First-principles data

Q: What does PET-OMAD-S (machine-learned potential) give for the (11-20) surface of Hg<sub>2</sub>AsI (space group #160) (thickness t = 6.8 Å)?
A: The specific surface energy is 0.09 J m-2.

Task: estimate the revPBE result for the (1 0 0) surface of NaLiAsPN<sub>4</sub> (space group #82) (thickness t = 4.9 Å) (remark: doubtful: it includes the strain energy of another functional's geometry).
Answer: specific surface energy 1.04 J m-2

Task: estimate the PET-OMat-S (machine-learned potential) result for the (0 0 1) surface of lacunar spinel GaNb<sub>4</sub>Se<sub>8</sub> (thickness t = 10.4 Å).
Answer: specific surface energy 0.27 J m-2

Task: estimate the DFT-PBEsol result for the (1 0 0) surface of niobium chromium manganese phosphide (Nb<sub>2</sub>CrMnP<sub>2</sub>) (space group #31) (thickness t = 5.3 Å).
Answer: specific surface energy 2.80 J m-2

Task: estimate the PET-OMat-S (machine-learned potential) result for the (101) surface of Zr2Si (space group I4/mcm) (8.2 Å film).
Answer: specific surface energy 1.88 J m-2

Task: estimate the DFT (LDA) result for the (1 0 0) surface of ordered Si<sub>0.5</sub>Ge<sub>0.5</sub>O<sub>2</sub> (space group #4) (thickness t = 4.4 Å).
Answer: specific surface energy 0.67 J m-2

Task: estimate the DFT-PBE result for the (1 1 0) surface of CsCl-type MgPd (space group #221) (thickness t = 4.5 Å).
Answer: specific surface energy 1.05 J m-2

Task: estimate the DFT-PBEsol result for the (0 1 0) surface of intermetallic TaW<sub>3</sub>Mo (space group #42) (thickness t = 4.5 Å).
Answer: specific surface energy 3.23 J m-2

Q: What does PET-OMAD-S (machine-learned potential) give for the (100) surface of CsZr2As2 (space group I4/mmm) (4.5 Å film)?
A: The specific surface energy is 0.92 J m-2.

Q: What does DFT-r2SCAN give for the (11-20) surface of sodium molybdenum oxide (NaMoO<sub>2</sub>) (space group #166) (thickness t = 5.6 Å)?
A: The specific surface energy is 0.93 J m-2.

Task: estimate the PET-MAD-S 1.6 (machine-learned potential) result for the (11-20) surface of intermetallic AgAl (space group #166) (thickness t = 8.8 Å).
Answer: specific surface energy 1.07 J m-2

Task: estimate the DFT-PBE result for the (1 1 0) surface of intermetallic FeCoMnNi (space group #99) (thickness t = 8.2 Å).
Answer: specific surface energy 1.99 J m-2